Compound & System & Theory & Remark & Electron Schottky barrier height with polarization pointing away from the interface [eV] & Electron injection barrier at the electrode to which the polarization points [eV] & p-type SBH (polarization away from the interface) [eV] & φBp at the interface where P points from the film into the electrode [eV] \\
\hline
a shorted capacitor of polar (Pca21) ZrO2 (001) between Mo(110) electrodes & 8 cation planes thick, bcc Mo strained to fit the film, abrupt single-domain model, polarization counted from cubic fluorite, with 1/2 O removed and 1/2 F added for each outermost cation at its top interface, polarized away from the top interface & RPBE on r2SCAN+rVV10 geometries & the same calculation in HSE06 missed its lab check & 1.22 & 1.26 & 2.73 & 2.70 \\